Calculated properties

| Formula | Symmetry | Method | Compression modulus [GPa] |
|---|---|---|---|
| Al3Si5As3 | R3m | r²SCAN | 84 |
| LaPd4Au7Hg | Imm2 | r²SCAN | 128 |
| SrDy2O4 | Pnma | r²SCAN | 123 |
| Rb2Ba2SbP | Cmm2 | r2SCAN+rVV10 | 16 |
| TiW3O8 | P6_3mc | r2SCAN+U | 173 |
| CaAlB3O7 | Cmme | r²SCAN | 198 |
| Ta2Mo4C3N3 | Imm2 | r²SCAN | 364 |
| BaGeSi | I4_1md | r²SCAN | 46 |